First-principles data

Q: What does ωB97M-V/SMD//B3LYP-D4 with no outer waters give for the aqueous [ReO$_3$Cl(H$_2$O)$_2$] complex (distorted octahedral, S = 0)?
A: The Re–Cl Wiberg bond index is 0.50, the smallest Re–O Wiberg index among the oxo groups is 1.50, the maximum rhenium–oxo bond order (Wiberg) is 1.60 and the rhenium–water Wiberg bond order (WBO) is 0.22.

Q: What does HSE06 (partly with r2SCAN force constants) + T-matrix and Boltzmann transport give for a substitutional tin impurity at the gallium site in beta-Ga$_2$O$_3$ (q = +1 defects on Ga(oct) sites at 1E20/cm³, excl. free-carrier scattering) (remark: the same calculation in r2SCAN missed its lab check on dopants that give free carriers)?
A: The avg. phonon-defect scattering rate (ΔM only, f = 1.5 THz) is 0.25 ns⁻¹, the avg. phonon-defect scattering rate (ΔM only, f = 2 THz) is 1.1 ns⁻¹, the avg. phonon-defect scattering rate (ΔM only, f = 3 THz) is 12 ns⁻¹, the avg. phonon-defect scattering rate (ΔM only, f = 4 THz) is 29 ns⁻¹ and the avg. phonon-defect scattering rate (ΔM only, f = 6 THz) is 15 ns⁻¹.

Q: What does DD-RSH-CAM give for a substitutional vanadium impurity at the zinc site in wurtzite ZnO [P6$_3$mc] (remark: this method missed its lab check on levels)?
A: The ZPL of the conduction-band-to-defect transition (initial charge state +2) is 2.09 eV, the Franck-Condon shift d$_{FC}$ for capture of an electron by a center of charge +2 is 1.27 eV, the mean phonon energy ħω for electron capture at q = +2 is 86 meV, the Huang–Rhys factor S (lower bound, electron capture, q = +2) is 14.6, the classical nonradiative multiphonon (NMP) barrier for electron capture in charge state +2 is 0.13 eV and the emission peak energy for radiative electron capture in charge state +2 is 0.82 eV.

Q: What does HSE06 on r2SCAN geometries give for a Zn atom (bonded to 5 O; 3.98 Å from the defect) at interstitial H (charge -1; as a hydroxyl; nearest metals Zn at 2.4 Å, Zn at 2.5 Å, Ga at 2.8 Å, Ga at 2.9 Å and Zn at 2.9 Å) in amorphous In-Ga-Zn oxide (In:Ga:Zn = 1:3:6) (remark: such values missed their lab check; a learned potential made the glass; it may ionize in a larger cell; metals trap two of the electrons, and in HSE06 such forms are almost never as stable as charge +1)?
A: The ⁶⁷Zn NMR quadrupolar coupling parameter C_Q is -10.6 MHz.

Q: What does rev-vdW-DF2//r2SCAN+rVV10 give for the reaction MoO2Cl2 → MoOCl2* + O* at a full inhibitor layer of ethanol (bound by EtOH → C2H5O* + ½ H2; 5.9 per nm²) on bare Mo(110) (1.54 nm² cell) (remark: not checked against measurements; the inhibitors move aside, over an unknown barrier)?
A: The adsorbed-product state energy with respect to the isolated reactants is -3.42 eV.

Task: estimate the PBEsol at r2SCAN's lattice result for Cd on Ga's site next to interstitial H in zinc-blende GaP [F-43m] (charge 0, C3v symmetry).
Answer: length of the H–P bond at the defect center in a supercell of 64 lattice sites with single-k-point sampling 1.420 Å

Q: What does r2SCAN+rVV10 give for an m-Hf$_{0.5}$Zr$_{0.5}$O$_2$ (110) slab in vacuum (P21/c, 8 cation layers) (alternately stacked hafnium and zirconium planes, uncoated) (remark: this method missed its lab check)?
A: The percentage change from bulk in the separation of cation layers 1 and 2 (labelled from the surface whose vacuum level is higher) is -16.7 %, the percentage change from bulk in the separation of cation layers 2 and 3 (labelled from the surface whose vacuum level is higher) is 7.4 %, the percentage change from bulk in the separation of cation layers 3 and 4 (labelled from the surface whose vacuum level is higher) is -5.3 %, the percentage change from bulk in the separation of cation layers 4 and 5 (labelled from the surface whose vacuum level is higher) is 3.0 %, the percentage change from bulk in the separation of cation layers 5 and 6 (labelled from the surface whose vacuum level is higher) is -5.4 % and the percentage change from bulk in the separation of cation layers 6 and 7 (labelled from the surface whose vacuum level is higher) is 7.3 %.

Q: What does r2SCAN+rVV10 give for the reaction Si-N + H2O → Si-OH + H-N of one molecule with one Si-N bond in amorphous Si$_{52}$N$_{56}$H$_{16}$ (a model of Si-rich SiN:H at 13 at.% H concentration) (at one 1.75 Å bond picked for a low transition state, with the attacked Si bonded to 3 N and 1 Si, and the leaving N to 1 H and 2 Si at angles of 109° and 123° to the bond, with the molecule beside it, before it reacts) (remark: the glass is a bond-switching model)?
A: The Bader effective charge of the Si being attacked is 2.69 e, the net Bader charge on the departing N is -1.97 e, the AIM charge on the oxygen atom from the reactant molecule is -1.24 e and the net Bader charge on the transferring H is 0.60 e.

Q: What does HSE06 + transition-state theory with r2SCAN prefactors give for H at an interstitial site in amorphous In-Ga-Zn oxide (In:Ga:Zn = 2:1:1 at. ratio) (averaged over sites) (remark: a learned potential made the glass; not checked against measurements)?
A: The log10 k$_{hop}$(100 °C) in s⁻¹, minimum-E$_a$ H⁺ transfer to a neighbouring O, defect charge +1 is 4.4, the log10 k$_{hop}$(250 °C) in s⁻¹, minimum-E$_a$ H⁺ transfer to a neighbouring O, defect charge +1 is 6.8 and the log10 k$_{hop}$(400 °C) in s⁻¹, minimum-E$_a$ H⁺ transfer to a neighbouring O, defect charge +1 is 8.2.

Task: estimate the HSE06 on r2SCAN geometries result for an H atom (of a hydroxyl; nearest O at 0.967 and 2.45 Å; its O has Ga at 1.94 Å (which has 5 O), Zn at 2.05 Å (5 O)) at interstitial H (charge -1; as a hydroxyl; nearest metals Zn at 2.4 Å, Ga at 2.4 Å, Ga at 2.8 Å, Ga at 3.4 Å and Ga at 3.6 Å) in melt-quenched amorphous InGaZnO$_4$ (quench rate 270 K/ps) (remark: such values missed their lab check, which had only other elements; a learned potential made the glass; metals trap two of the electrons, and in HSE06 such forms are almost never as stable as charge +1; includes a lasting rearrangement of the glass).
Answer: C_Q(²H) 0.300 MHz and EFG tensor asymmetry 0.05

Task: estimate the r2SCAN ΔSCF on r2SCAN+rVV10 geometries result for a C atom (bonded to 2 C and O, and to Ti of the surface) of intact adsorbed hexafluoroacetylacetone (enol) on bare TiN(100) (coverage 0.86 per nm²) (remark: its lab check passed, but had no case like this; at best metastable, as a reacted form is lower).
Answer: C 1s core-level binding energy (CLBE, Fermi-level reference, aligned to one measured peak) 286.00 eV

Task: estimate the PBE0-D3(BJ)//ωB97X-D3(BJ) result for the CHF$_2$CF$_2$OCHCF$_3$⁻ + H dissociation channel of electron attachment to an isolated CF$_3$CH$_2$OCF$_2$CHF$_2$ molecule (parent molecule: 1,1,2,2-tetrafluoroethyl 2,2,2-trifluoroethyl ether) (remark: not checked against measurements).
Answer: thermochemical threshold E$_{th}$(0 K) 2.09 eV

Task: estimate the PBE0-D3(BJ)/SMD//B3LYP-D4 result for the aqueous-phase hydrolysis of the In-Sb linkage by H$_3$O⁺ in the In(OH)$_2$(H$_2$O)-SbH$_2$ cluster representing InSb (hydrolysis reaction, 3 additional explicit waters, etchant concentration 1 mol/L) (remark: this method missed its lab check; the metal has fewer neighbors than in many solids, so may react far more easily than its film; the metal may hold too few waters; ωB97M-V's barriers on metals are below measured ones).
Answer: overall free-energy barrier ΔG‡ (25 °C, largest climb from the reactants or any earlier minimum) 122.9 kJ/mol and log10 of the pseudo-first-order Eyring rate constant per bond in s⁻¹ at 25 °C and 1 mol/L etchant -8.7

Q: What does CCSD(T) with measured sublimation enthalpies give for the reaction Ru(dmbd)(CO)3(g) + 10 N2O(g) → Ru(s) + 4 CO2(g) + 5 CO(g) + 5 H2(g) + 10 N2(g) (dmbd: 2,3-dimethylbutadiene)?
A: The enthalpy of reaction at 298 K is -26.11 eV.

Q: What does r2SCAN ΔSCF give for an O atom (bonded to 4 Hf at 2.09 to 2.58 Å; 2.4 Å from the defect's centre; 4.0 Å into the amorphous HfO2 from the electrode's outer plane) at an O vacancy (4.5 Å into the amorphous HfO2 from the electrode's outer plane) in a stack of amorphous HfO2 and amorphous SiO2 between TiN(001) electrodes with 1.7 more O per nm² (remark: atoms' shifts narrowly missed their lab check; one small model of the interface; a lower structure may be missing; the shift's zero is unsure by a few tenths of an eV)?
A: The ΔE$_B$(O 1s) relative to the mean E$_B$ 3 to 5.5 Å from the metal in amorphous HfO$_2$ without the defect is -0.08 eV.

Task: estimate the CCSD(T)//ωB97X-D3(BJ) result for the gas-phase dissociative electron attachment e⁻ + AlH2(SMe) → AlH(SMe) + H⁻ (remark: not checked against measurements).
Answer: thermochemical threshold E$_{th}$(0 K) 2.85 eV